First-principles data

At the PET-OMat-S (machine-learned potential) level, Sc6Zr2Ag (No. 189) shows an elastic constant C44 of 30.35 GPa, a Poisson's ratio (Hill average) of 0.317, a longitudinal speed of sound in a polycrystal of 4.726 km/s, a transverse speed of sound in a polycrystal of 2.448 km/s and an elastic Debye temperature of 285.7 K.
At the PET-OMat-S (machine-learned potential) level, ScTiPd2 (No. 123) shows an elastic constant C44 of 43.36 GPa, a Poisson's ratio (Hill average) of 0.382, a longitudinal speed of sound in a polycrystal of 4.690 km/s, a transverse speed of sound in a polycrystal of 2.049 km/s and an elastic Debye temperature of 266.7 K.
At the GGA-PBEsol level, NiAs-type magnesium telluride (No. 194) shows an elastic constant C44 of 20.77 GPa, a Poisson's ratio (Hill average) of 0.298, a longitudinal speed of sound in a polycrystal of 4.067 km/s, a transverse speed of sound in a polycrystal of 2.181 km/s and an elastic Debye temperature of 245.5 K.
According to MACE-MPA-0 (machine-learned potential), YScSb (No. 129) has an elastic constant C44 of 41.45 GPa, a Poisson's ratio (Hill average) of 0.250, a longitudinal speed of sound in a polycrystal of 4.823 km/s, a transverse speed of sound in a polycrystal of 2.784 km/s and an elastic Debye temperature of 311.2 K.
At the GGA-PBEsol level, Rb2ZrCl6 (I4/m) shows an elastic constant C44 of 4.52 GPa and a Poisson's ratio (Hill average) of 0.300.
According to PET-OMat-S (machine-learned potential), HfTi6Sn4 (No. 166) has an elastic constant C44 of 38.90 GPa, a Poisson's ratio (Hill average) of 0.322, a longitudinal speed of sound in a polycrystal of 4.750 km/s, a transverse speed of sound in a polycrystal of 2.433 km/s and an elastic Debye temperature of 302.5 K.
At the PET-OMat-S (machine-learned potential) level, Y4RuPt3 (P4/mmm) shows an elastic constant C44 of 37.80 GPa, a Poisson's ratio (Hill average) of 0.331, a longitudinal speed of sound in a polycrystal of 3.989 km/s, a transverse speed of sound in a polycrystal of 2.006 km/s and an elastic Debye temperature of 242.9 K.
According to PET-OMat-S+D3(BJ) (machine-learned potential), Ga5Al3Se5S3 (No. 156) has an elastic constant C44 of 9.61 GPa and a Poisson's ratio (Hill average) of 0.235.
According to PET-OMat-S (machine-learned potential), CaCu4Zn2 (No. 139) has an elastic constant C44 of 23.39 GPa, a Poisson's ratio (Hill average) of 0.341, a longitudinal speed of sound in a polycrystal of 4.313 km/s, a transverse speed of sound in a polycrystal of 2.118 km/s and an elastic Debye temperature of 286.9 K.
According to MACE-MPA-0 (machine-learned potential), Ag2PbSnCl6 (No. 146) has an elastic constant C44 of 4.55 GPa and a Poisson's ratio (Hill average) of 0.419.
According to MEAM (force field), Ti5Co7 (P-3m1) has an elastic constant C44 of 57.80 GPa, a Poisson's ratio (Hill average) of 0.315, a longitudinal speed of sound in a polycrystal of 6.243 km/s, a transverse speed of sound in a polycrystal of 3.243 km/s and an elastic Debye temperature of 464.0 K.
According to PET-OMAD-S (machine-learned potential), TaNb4Ga3 (No. 140) has an elastic constant C44 of 61.38 GPa, a Poisson's ratio (Hill average) of 0.273, a longitudinal speed of sound in a polycrystal of 5.400 km/s, a transverse speed of sound in a polycrystal of 3.017 km/s and an elastic Debye temperature of 392.9 K.
According to MACE-MPA-0+D3(BJ) (machine-learned potential), ScSiSe3 (No. 148) has an elastic constant C44 of 15.80 GPa and a Poisson's ratio (Hill average) of 0.220.
According to MACE-MPA-0 (machine-learned potential), Ta5V2C7 (No. 166) has an elastic constant C44 of 225.6 GPa and a Poisson's ratio (Hill average) of 0.253.
According to PET-OMat-S (machine-learned potential), Ag5Cu (No. 123) has an elastic constant C44 of 40.14 GPa, a Poisson's ratio (Hill average) of 0.393, a longitudinal speed of sound in a polycrystal of 3.483 km/s, a transverse speed of sound in a polycrystal of 1.465 km/s and an elastic Debye temperature of 192.5 K.
According to PET-OMat-S (machine-learned potential), NaAg2PS4 (No. 121) has an elastic constant C44 of 16.79 GPa, a highest zone-centre vibration of the computed cell of 490.5 cm⁻¹, a Poisson's ratio (Hill average) of 0.336, a longitudinal speed of sound in a polycrystal of 4.146 km/s, a transverse speed of sound in a polycrystal of 2.060 km/s and an elastic Debye temperature of 242.3 K.